MEAM (force field) gives the Co-Ni-Mn compound Co3NiMn4 (Im-3m) a lowest Γ-point phonon frequency excluding acoustic modes (imaginary reported as negative) of -77.37 1/cm. r²SCAN gives NaCuC2 (P4/mmm) a lowest Γ-point phonon frequency excluding acoustic modes (imaginary reported as negative) of 98.68 1/cm. MACE-MPA-0 (machine-learned potential) gives TiZrSb (titanium zirconium antimonide) (I4mm) a lowest Γ-point phonon frequency excluding acoustic modes (imaginary reported as negative) of 133.0 1/cm. HSE gives ZnBaOS (P63mc) a lowest Γ-point phonon frequency excluding acoustic modes (imaginary reported as negative) of 47.71 1/cm. r²SCAN predicts that the Cu-Rh-Pt-Al compound CuRhPt4Al6 (I4/mmm) has a lowest Γ-point phonon frequency excluding acoustic modes (imaginary reported as negative) of 49.38 1/cm. PET-OMAD-S (machine-learned potential) gives anti-CdCl2-type Y2C (+0.8% biaxial strain in the (0001) plane) a lowest Γ-point phonon frequency excluding acoustic modes (imaginary reported as negative) of 127.7 1/cm. PET-OMat-S (machine-learned potential) predicts that the Mn-Os-Sn compound Mn2OsSn (F-43m) (on the lattice of Mn2FeSn) has a lowest Γ-point phonon frequency excluding acoustic modes (imaginary reported as negative) of 207.1 1/cm. GGA-PBEsol gives the Mn-Pt compound Mn3Pt (P63/mmc) (on the lattice of Mn3Pb) (remark: doubtful: the cells may be in different spin or electronic states, so their differences needn't come from the stated change) a lowest Γ-point phonon frequency excluding acoustic modes (imaginary reported as negative) of 33.85 1/cm. PET-OMAD-S (machine-learned potential) gives NaAg3SnSe4 (sodium silver tin selenide) (P-43m) a lowest Γ-point phonon frequency excluding acoustic modes (imaginary reported as negative) of -30.46 1/cm. GGA-PBEsol gives Li10N3Br (P-6m2) a lowest Γ-point phonon frequency excluding acoustic modes (imaginary reported as negative) of 22.46 1/cm. r²SCAN gives Rb2Au6Se3S (Cm) a lowest Γ-point phonon frequency excluding acoustic modes (imaginary reported as negative) of 19.54 1/cm, a mean electronic dielectric constant ε∞ of 5.787 and a long-wavelength refractive index n∞ averaged over polarisation directions of 2.406. vdW-DF3-opt2 gives NaAgS (sodium silver sulfide) (P63/mmc) a lowest Γ-point phonon frequency excluding acoustic modes (imaginary reported as negative) of 32.74 1/cm. PET-MAD-S 1.6+D3(BJ) (machine-learned potential) predicts that Al4InP4Sb (R3m) has a lowest Γ-point phonon frequency excluding acoustic modes (imaginary reported as negative) of 45.05 1/cm, a mean κ_lat (T = 300 K) of 29.76 W/m·K, a κL perpendicular to c at 300 K of 36.90 W/m·K, a c-axis lattice thermal conductivity at 300 K of 15.49 W/m·K and a lattice thermal conductivity (κxx + κyy + κzz)/3 at 300 K with one isotope per element of 29.98 W/m·K. GGA-PBEsol predicts that NaCdAsO4 (I-4) (on the lattice of NaZnAsO4) has a lowest Γ-point phonon frequency excluding acoustic modes (imaginary reported as negative) of 114.7 1/cm, a mean electronic dielectric constant ε∞ of 3.218, a long-wavelength refractive index n∞ averaged over polarisation directions of 1.794 and a linear birefringence (e-ray index minus o-ray index) of 0.031. GGA-PBEsol predicts that CuAu-ordered InCuS2 (+3% biaxial strain in the (110) plane, other dimensions held) has a lowest Γ-point phonon frequency excluding acoustic modes (imaginary reported as negative) of 69.98 1/cm. r²SCAN gives CdGa4Bi4S (cadmium gallium bismuth sulfide) (R3m) a lowest Γ-point phonon frequency excluding acoustic modes (imaginary reported as negative) of 22.93 1/cm. r2SCAN+D3(BJ) predicts that Ba2Nb2O7 (barium niobium oxide) (C2/m) has a lowest Γ-point phonon frequency excluding acoustic modes (imaginary reported as negative) of 55.65 1/cm, a mean electronic dielectric constant ε∞ of 3.128 and a long-wavelength refractive index n∞ averaged over polarisation directions of 1.769. PET-OMat-S (machine-learned potential) predicts that the Ta-V-Rh compound Ta3VRh4 (I4/mmm) has a lowest Γ-point phonon frequency excluding acoustic modes (imaginary reported as negative) of 61.92 1/cm. GGA-PBEsol gives the Mo-W-Pt compound Mo3W3Pt2 (R32) a lowest Γ-point phonon frequency excluding acoustic modes (imaginary reported as negative) of 88.56 1/cm. r²SCAN predicts that Mg2Ga3AlO8 (magnesium gallium aluminum oxide) (R3m) (-0.75% biaxial strain in the (0001) plane) has a lowest Γ-point phonon frequency excluding acoustic modes (imaginary reported as negative) of 126.8 1/cm, a mean κ_lat (T = 300 K) of 19.15 W/m·K, a κL perpendicular to c at 300 K of 19.23 W/m·K, a c-axis lattice thermal conductivity at 300 K of 18.98 W/m·K and a lattice thermal conductivity (κxx + κyy + κzz)/3 at 300 K with one isotope per element of 19.32 W/m·K. MACE-MPA-0+D3(BJ) (machine-learned potential) predicts that GeF4 (I-43m) (at 4 GPa) has a lowest Γ-point phonon frequency excluding acoustic modes (imaginary reported as negative) of 159.9 1/cm. EAM (force field) gives Zr2AgCu (P4mm) a lowest Γ-point phonon frequency excluding acoustic modes (imaginary reported as negative) of 112.6 1/cm. r²SCAN gives the Ni-In-Sn compound Ni3InSn2 (P6/mmm) (+3% biaxial strain in the (0001) plane) a lowest Γ-point phonon frequency excluding acoustic modes (imaginary reported as negative) of 88.15 1/cm. GGA-PBEsol predicts that Nb2Mn (I4/mmm) has a lowest Γ-point phonon frequency excluding acoustic modes (imaginary reported as negative) of 174.1 1/cm.